First-principles data

When 2H-stacked WS₂ (P63/mmc) in which tellurium substitutes for 2.08% of the sulfur atoms (impurity density 7.7×10²⁰ cm⁻³) (bulk layered host at its undoped r2SCAN+rVV10 lattice constants, regularly spaced neutral dopants, without spin-orbit effects) is calculated with TASK on r2SCAN+rVV10 geometries (remark: not checked against measurements), the host-band free-carrier count per dopant is 0.00.
We ran PBEsol on HSE06 geometries on the C–Y complex (C(O)–Y(Al)) in α-alumina in No. 167 (spin-1 center in the 0 charge state, symmetry close to C1) and found that its net spin magnetization summed over all Al sites is 0.13 electrons, its net spin magnetization summed over all C sites is 1.39 electrons, its net spin magnetization summed over all O sites is 0.40 electrons and its net spin magnetization summed over all Y sites is 0.07 electrons.
When the reaction Ti(C6H6)2* → Ti(cyclo[CCHCHCHCHCH])(C6H6)* + H* on Si-terminated C54-TiSi2(111) precovered with 5.5 I per nm² (1.82 nm² surface supercell) is calculated with rev-vdW-DF2 (remark: this method missed its lab check on clean surfaces' barriers; the barrier may be too low, as DFT didn't follow the whole path; any barrier to entering the layer is left out), the apparent activation energy relative to the gas-phase reactant is -0.30 eV.
When a lone Rh adatom at a square-microfaceted A step on Pd(111) is calculated with transition-state theory on RPBE with PBEsol's prefactor (remark: the same calculation in r2SCAN+rVV10 missed its lab check on barriers; the adatom is metastable, as it's lower once it enters or rearranges the surface; the slab's magnetism may be an artefact; the prefactor is assumed, and may be tenfold off; only a scale, as the barrier is under 3 kT), the exchange rate per path for step descent at 250 °C is 2.5e+11 s⁻¹ and the exchange rate per path for step descent at 400 °C is 4.1e+11 s⁻¹.
We ran r2SCAN+rVV10 on a free-standing (001) film of 6 cation layers cut from monoclinic (P21/c) ZrO2 (2×1 cell, bare, doped with 2 La for Zr and 1 O vacancy per 54 Å² cell, dopants in the outermost cation layer) (remark: not checked against measurements; includes a lasting rearrangement of the host) and found that its mean Δ bond vector, doped vs undoped, in cation layer 1 from the dopant-side face is 1.16 Å, its mean Δ bond vector, doped vs undoped, in cation layer 2 from the dopant-side face is 0.30 Å, its mean Δ bond vector, doped vs undoped, in cation layer 3 from the dopant-side face is 0.14 Å, its mean Δ bond vector, doped vs undoped, in cation layer 4 from the dopant-side face is 0.07 Å, its mean Δ bond vector, doped vs undoped, in cation layer 5 from the dopant-side face is 0.04 Å and its mean Δ bond vector, doped vs undoped, in cation layer 6 from the dopant-side face is 0.03 Å.
We ran r2SCAN meta-GGA on an O atom (bonded to 3 In and 1 Zn; 2.50 Å from the defect) at an O vacancy (charge 0; the missing O was bonded to 2 In and 2 Zn; nearest metals Zn at 1.6 Å, Zn at 1.8 Å, In at 1.8 Å, In at 2.5 Å and Zn at 3.7 Å) in non-crystalline In–Ga–Zn oxide with [In]:[Ga]:[Zn] = 3:1:1 (remark: such values missed their lab check; a learned potential made the glass) and found that its ¹⁷O C_Q is -2.32 MHz and its quadrupolar asymmetry is 0.85.
When the reaction Co(tmeda)Cl2* → CoCl2* + tmeda* on Si-terminated CoSi2(111) precovered with 2.7 N(CH3)2 per nm² (1.49 nm² cell, tmeda: tetramethylethylenediamine) is calculated with harmonic transition-state theory on r2SCAN+rVV10//rev-vdW-DF2 (remark: the same calculation in rev-vdW-DF2 missed its lab check on clean surfaces' barriers; a bond is so stretched that an adsorbate may be little more than its pieces; includes a transfer of charge that depends on the cell, and is probably overstated; DFT didn't follow the whole path; may be too fast, as any rise to the separated fragments isn't counted; further bonds break past the saddle), the log₁₀ of the forward rate constant kf (s⁻¹) at 200 °C is 0.5, the log₁₀ of the forward rate constant kf (s⁻¹) at 300 °C is 3.0 and the log₁₀ of the forward rate constant kf (s⁻¹) at 400 °C is 4.8.
We ran RPBE on rescaled r2SCAN geometries on F in an interstitial position in zirconium diboride in No. 191 (ground-state configuration, F adjacent to 3 Zr and 8 B, F₂ gas as the F reservoir) (remark: not checked against measurements) and found that its heat of solution without zero-point correction is 3.25 eV and its E_sol incl. r2SCAN ZPE is 3.32 eV.
We ran r2SCAN meta-GGA on an O atom (bonded to 1 In and 3 Zn; 3.08 Å from the defect) at an O vacancy (charge 0; the missing O was bonded to 3 In and 1 Zn; nearest metals Zn at 1.6 Å, In at 2.1 Å, In at 2.3 Å, In at 2.8 Å and In at 2.9 Å) in amorphous In-Ga-Zn oxide (In:Ga:Zn = 5:1:6) (remark: not checked against measurements; a learned potential made the glass; with the core hole its sign may differ) and found that its O 1s binding energy shift in the initial-state approximation, relative to the O mean in the pristine film is 0.59 eV and its change in the atom's initial-state O 1s binding energy on introducing the defect is 0.38 eV.
We ran ωB97M-V/SMD//B3LYP-D4 on the first transition state in the aqueous cleavage of the Si-N bond of Si(SiH3)2(NH2)-NHSiH3 (a cluster model of silicon-rich nitride) by OH⁻ (3 further explicit waters, etchant at 1 mol/L, associative path; at this point: Si-O forms) and found that its Wiberg bond index of the Si–N bond to the leaving group is 0.81, its net atomic charge of the silicon centre from intrinsic atomic orbitals is 0.96 e, its IAO charge on the leaving N is -1.16 e and its WBI of the forming Si–O bond is 0.11.
When the F–Ti complex (F(O)–Ti(Hf)) in m-hafnium oxide (charge 0, spin 1/2, on the O site with 3 Hf at a mean 2.08 Å, about C1 symmetry, nucleus: Hf with 7 O at 2.04 to 2.25 Å, 3.32 Å from the atom with the most spin) is calculated with PBEsol on HSE06 geometries (remark: hardly checked against measurements for such a metal; the isotropic part lacks core polarization), the ¹⁷⁷Hf isotropic hyperfine parameter a_iso is 8.27 MHz and the ¹⁷⁷Hf anisotropic hyperfine parameter b (A∥ = a + 2b) is 0.25 MHz.
When an O atom (bonded to 3 Si at 1.75 to 1.81 Å; 2.5 Å from the defect's centre; 0.4 Å into the Si from the interface) at interstitial H (charge +1; 0.1 Å into the amorphous SiO2 from the interface) in a stack of SiO₂-covered Si(110) is calculated with HSE06 hybrid DFT (remark: one small model of the interface), the ground-state O partial charge from intrinsic atomic orbitals is -0.82 e.
We ran r2SCAN+rVV10 on (Mg, Ta):HfO₂, antipolar orthorhombic Pbca, Mg/(all cations) = 6.25%, Ta/(all cations) = 12.5% (no applied stress, one SQS realization with cell contents Hf₂₆Ta₄Mg₂O₆₄) and found that its cell volume per cation is 32.47 Å^3.
We ran optB88-vdW//rev-vdW-DF2 on SiH3Cl adsorbed on Si-terminated TaSi2(10-12) precovered with 3.9 N(CH3)2 per nm² (1.53 nm² cell) (remark: the same calculation in rev-vdW-DF2 missed its lab check on clean surfaces; a pose with a barely broken bond is lower; an adsorbed state may be short-lived; it may split as it lands; it binds differently on the clean surface) and found that its ΔE_ads relative to the clean surface (positive = weaker adsorption) is 0.39 eV.
When the dissociation of adsorbed SiH₄ to adsorbed SiH₃ and H on Ir(111) with 1.9 preadsorbed acetylacetonate ligands per nm² (1.61 nm² cell, acac: acetylacetonate) is calculated with RPBE//rev-vdW-DF2 (remark: a bond is so stretched that an adsorbate may be little more than its pieces; the path may rise further; only an estimate, as no saddle converged), the reverse activation energy relative to the separately adsorbed products is 2.05 eV.
We ran r2SCAN+rVV10//rev-vdW-DF2 on H adatom on Al/Ir-terminated IrAl(110) with 5.9 Al(CH₃) per nm² preadsorbed (1.02 nm² surface supercell) (remark: the same calculation in rev-vdW-DF2 missed its lab check on clean surfaces) and found that its formation energy with H₂(g) as the reference state is -0.33 eV and its ΔE_ads relative to the clean surface (positive = weaker adsorption) is 0.40 eV.
When an In atom (bonded to 6 O; 3.82 Å from the defect) at an O vacancy holding two H (charge +2; as one H on metal and a hydroxyl; the missing O was bonded to 2 In and 2 Ga; nearest metals Ga at 1.8 Å, Ga at 1.9 Å, In at 2.7 Å, In at 3.2 Å and Ga at 3.5 Å) in amorphous In-Ga mixed oxide with a molar In-to-Ga ratio of 2:1 is calculated with LAK on r2SCAN geometries (remark: such values missed their lab check, which had only other elements; a learned potential made the glass; includes a lasting rearrangement of the glass; the sign means little, as η is near 1), the indium-115 quadrupolar coupling C_Q is -148 MHz.
When one impact of a neutral 75 eV Ar atom on clean Ru(0001) (incidence along the surface normal, lateral distance 0.77 Å to an Ru atom at the top and 1.30 Å to an Ru atom 2.0 Å below the top, slab temperature 0 K) is calculated with r2SCAN molecular dynamics (remark: one trajectory, not a mean), the E_kin of the remaining atoms at the final time step (573 fs) is 8.80 eV, the increase in potential energy at the end of the 573 fs run is 19.19 eV and the energy dissipated by the damping representing the surrounding solid by the end of the 573 fs run is 31.66 eV.
We ran r2SCAN+rVV10 on BCl₃ adsorbed on the bare (0001) facet of Re (adsorbed as the whole molecule, 0.95 per square nanometre) (remark: this method missed its lab check; at best metastable, as a reacted form is lower in r2SCAN+rVV10) and found that its Ead (negative values indicate attraction to the surface) is -2.05 eV.
We ran LAK on r2SCAN geometries on an In atom (bonded to 5 O and 1 H; to 6 O without the defect; 2.09 Å from the defect) at interstitial H (charge -1; as H on metal; nearest metals In at 1.7 Å, In at 2.1 Å, In at 2.9 Å, Ga at 3.0 Å and In at 3.6 Å) in amorphous In-Ga mixed oxide with a molar In-to-Ga ratio of 3:1 (remark: such values missed their lab check, which had only other elements; a learned potential made the glass; usually not the lowest form at this charge; includes a lasting rearrangement of the glass) and found that its indium-115 quadrupolar coupling C_Q is 190 MHz.
When ruthenium monosilicide in No. 221 (stretched along [221], otherwise unconstrained) is calculated with RPBE (remark: past the first instability in r2SCAN), the true stress σ at a tensile strain of 22.5% is 19.4 GPa, the true stress σ at a tensile strain of 25% is 19.5 GPa, the true stress σ at a tensile strain of 27.5% is 19.5 GPa, the true stress σ at a tensile strain of 30% is 19.5 GPa, the true stress σ at a tensile strain of 32.5% is 19.4 GPa and the true stress σ at a tensile strain of 35% is 19.2 GPa.
When the etch step (*Si)(*SiH)SiBr2 → the surface without it + SiBr2(g) (SiBr2 leaving; once the site has reacted with 1 HBr) on Si(110), with one H on each top Si atom (1.25 nm² cell) is calculated with RPBE//r2SCAN+rVV10 (remark: not checked against measurements), the ΔE_rxn to the adsorbed (pre-desorption) products is -0.07 eV.
When the aqueous-phase reaction of F⁻ with SiH₂(SiH₃)-SiH₃ (Si cluster model) that breaks the Si-Si bond (microsolvated by 6 extra waters, 1 mol/L etchant, associative route) is calculated with B3LYP-D4/C-PCM (remark: this method missed its lab check), the Gibbs free energy at 25 °C of the upper point relative to the lower point (points taken from the ωB97M-V barrier) is 118.7 kJ/mol.
When the etch step (*N)SiF3 + HF(g) + H2O(g) → *NH + H2O(g) + SiF4(g) (HF breaking the last Si-N back bond, with H2O as the proton's relay; once the site has reacted with 2 HF) on amorphous Si3N4 with 4.3 F and 4.3 NH per nm² (at the Si that starts bonded to F at 1.57, F at 1.57, F at 1.58 and N at 1.68 Å, whose 1.68 Å bond breaks, 1.16 nm² cell) is calculated with HSE06-D3(BJ)//r2SCAN+rVV10 (remark: not checked against measurements; one patch of a glass that a learned potential made; one site of one small amorphous model; the reference surface relaxed to a lower form; the surface is metastable, as it has a lower form), the pre-reaction coadsorption energy of the two molecules (negative values indicate binding) is -1.05 eV.
When the band of the bend of CH bonded to two C and O (2 modes per cell) at the reacting site after the step O-HfCl3* + iPrOH → O-HfCl2(OiPr)* + HCl (earlier: HfCl4 binds at O-H and loses Cl as HCl) on (101)-oriented alpha-cristobalite SiO₂ with 4.9 Q3 Si-OH surface sites per nm² (1.6 nm² supercell) is calculated with r2SCAN+rVV10 (remark: such values missed their lab check in r2SCAN+rVV10; the product may have lower forms), the lowest harmonic normal-mode frequency within the band is 1349 cm-1 and the harmonic vibrational frequency of the band's highest mode is 1358 cm-1.
When Mo diffusion by exchange with a vacancy in nickel disilicide in No. 225 (Ni-site substitutional–vacancy pair, vacancy also on the Ni site) is calculated with RPBE on r2SCAN geometries (remark: not checked against measurements; an upper bound; activation energies built on it missed their lab check), the barrier to long-range 3D migration is 2.61 eV and the energy of the highest solute–vacancy exchange transition state above the lowest-energy solute–vacancy pair is 2.57 eV.
We ran HSE06-D3//r2SCAN+rVV10 on CoCp(CO)2 adsorbed on bare β-Ga2O3(010) (adsorbed as the whole molecule, 0.73 per square nanometre) (remark: not checked against measurements; the surface is metastable, as it has a lower form; a bond of the surface opens) and found that its Ead (negative values indicate attraction to the surface) is -2.69 eV.
We ran HSE06 hybrid DFT on the C–Ti complex (C(Si)–Ti(Si)) in 4H-silicon carbide (4H polytype, charge -1, spin 1/2, on the quasi-cubic site of Si and the quasi-cubic site of Si, about C1 symmetry, nucleus: Si with 4 C at 1.83 to 1.90 Å, 3.15 Å from the atom with the most spin) (remark: rough, as it's sensitive to the k-mesh; the isotropic part lacks core polarization) and found that its ²⁹Si isotropic hyperfine coupling constant is -30.1 MHz and its axial component b of the ²⁹Si hyperfine tensor (A∥ = a + 2b) is -1.05 MHz.
When atomic O on the Ni-terminated δ-Ni2Si(100) surface (in the b < a < c setting, O surface density 1.9 atoms/nm², global-minimum site) is calculated with rev-vdW-DF2, the max. host atom displacement is 0.16 Å and the elastic energy of the host crystal is 0.26 eV.
When a C atom (in C9H17N2Zr; bonded to H, 2 C and Zr; one of 5 alike) of the adsorbed product of the step N-H* + ZrCp(NMe2)3 → N-Zr(C5H5)(NMe2)2* + HNMe2 on AlN(101̄0) with coadsorbed NH₂ and H, one on each first-layer Al and N atom, respectively (1.08 nm⁻² coverage) is calculated with r2SCAN on r2SCAN+rVV10 geometries (remark: the product may have lower forms), the initial-state Bader charge of C (no core hole) is -0.25 e, the Bader charge of C with the core hole (hole charge included) is -1.28 e, the screening electrons gained by the adsorbate with the core hole (Bader count, which overstates charge transfer) is 0.17 and the spread of the C 1s initial-state shifts across like atoms (highest minus lowest) is 0.21 eV.
When the gas-phase dissociative ionization e⁻ + PdMe2(PMe3) → PdMe2⁺ + PMe3 + 2 e⁻ is calculated with ωB97M-V//ωB97X-D3(BJ) (remark: not checked against measurements), the thermodynamic energy threshold E_thr at 0 K is 9.45 eV.
When a short-circuited TiN(111)/Hf₀.₅Zr₀.₅O₂(001)/TiN(111) capacitor with a polar Pca2_1 film and Ti-terminated electrodes (8 cation planes thick, ordered alloy, rock-salt TiN strained to fit the film, abrupt single-domain model, polarization counted from cubic fluorite, with 1/2 O added for each outermost cation at its top interface) is calculated with LDA on r2SCAN+rVV10 geometries (remark: not checked against measurements; electrons in the film probably pin an interface's barrier), the Δ[(φn,top + φn,bottom)/2] between polarization states (up − down) is 0.08 eV.